Simulation summary

Calculations on LaCdSi (P63/mmc) with PBEsol yield a volume of 24.1 Å³ per atom.